Calculated properties

Task: estimate the LDA result for elpasolite CeCl6Cs2Li.
Answer: TDDFT absorption depth at 30.4 nm 99.0 nm, TDDFT absorption depth at 58.4 nm 11.8 nm, 30.4 nm reflectivity calculated with time-dependent DFT 0.46 %, 58.4 nm reflectivity calculated with time-dependent DFT 7.5 % and ratio of the absorption depth at 30.4 nm to that at 58.4 nm 8.4

Q: What does LDA give for Cl6Li2Se (P-31m)?
A: The TDDFT absorption depth at 30.4 nm is 301.9 nm, the TDDFT absorption depth at 58.4 nm is 10.0 nm, the 30.4 nm reflectivity calculated with time-dependent DFT is 0.34 %, the 58.4 nm reflectivity calculated with time-dependent DFT is 11.3 % and the ratio of the absorption depth at 30.4 nm to that at 58.4 nm is 30.0.

Task: estimate the LDA result for BeS2 (Pa-3).
Answer: TDDFT absorption depth at 30.4 nm 305.8 nm, TDDFT absorption depth at 58.4 nm 11.6 nm, 30.4 nm reflectivity calculated with time-dependent DFT 0.47 %, 58.4 nm reflectivity calculated with time-dependent DFT 23.1 % and ratio of the absorption depth at 30.4 nm to that at 58.4 nm 26.3

Task: estimate the LDA result for TcRhSi2 (Fm-3m).
Answer: TDDFT absorption depth at 30.4 nm 16.8 nm, TDDFT absorption depth at 58.4 nm 7.8 nm, 30.4 nm reflectivity calculated with time-dependent DFT 0.94 % and 58.4 nm reflectivity calculated with time-dependent DFT 30.0 %

Task: estimate the LDA result for HLiS (Ama2).
Answer: TDDFT absorption depth at 30.4 nm 433.6 nm, TDDFT absorption depth at 58.4 nm 26.5 nm, 30.4 nm reflectivity calculated with time-dependent DFT 0.10 %, 58.4 nm reflectivity calculated with time-dependent DFT 4.4 % and ratio of the absorption depth at 30.4 nm to that at 58.4 nm 16.4

Task: estimate the LDA result for GaHfIr6 (Fm-3m).
Answer: TDDFT absorption depth at 30.4 nm 11.0 nm, TDDFT absorption depth at 58.4 nm 4.6 nm, 30.4 nm reflectivity calculated with time-dependent DFT 2.44 % and 58.4 nm reflectivity calculated with time-dependent DFT 27.8 %

Task: estimate the r2SCAN result for NiCu5Al6 (P-3m1).
Answer: TDDFT absorption depth at 30.4 nm 29.3 nm, TDDFT absorption depth at 58.4 nm 18.5 nm, 30.4 nm reflectivity calculated with time-dependent DFT 0.37 % and 58.4 nm reflectivity calculated with time-dependent DFT 7.7 %

Task: estimate the LDA result for B2CLuNi2 (I4/mmm).
Answer: TDDFT absorption depth at 30.4 nm 10.6 nm, TDDFT absorption depth at 58.4 nm 10.6 nm, 30.4 nm reflectivity calculated with time-dependent DFT 2.45 % and 58.4 nm reflectivity calculated with time-dependent DFT 11.3 %